Simulation summary

[r²SCAN] BiInTe3 [No. 160]: density of states N(E) averaged over approximately E_F ± 0.2 eV = 0.563 states/eV per atom
[r²SCAN] Ag2F3 [No. 167], R-3 before relaxation: density = 6.310 g/cm3, mean nearest-neighbor separation = 2.217 Å, lattice parameter a = 6.021 Å, shortest distance between silver and a neighbouring atom = 2.188 Å
[DFT-LDA] Mo4CrW5Co2 [No. 12], constrained to the Mo4Mn5CrCo2 lattice: computed band gap E_g = 0.00 eV
[DFT-LDA] spinel ZnGa2O4 [Fd-3m], +0.8% uniaxial strain along [001] (remark: doubtful): hole effective mass (harmonic mean over directions) = 1.624 m_e